DFT results

Q: What does DFT-LDA give for Ga3BSb4 in P-4m2?
A: The mean atomic volume is 25 Å³ per atom.